compound, case, functional, remark, oxygen-17 quadrupolar coupling C_Q [MHz]
amorphous InGaZnO4 of low density (4.75 g/cm³), "O atom (bonded to 2 Ga and 1 Zn; 3.24 Å from the defect) at interstitial H (charge +1; as a hydroxyl; nearest metals Zn at 2.6 Å, In at 2.6 Å, In at 2.7 Å, Ga at 3.3 Å and Ga at 3.6 Å)", LAK on r2SCAN geometries, such values missed their lab check; a learned potential made the glass; includes a lasting rearrangement of the glass, 5.37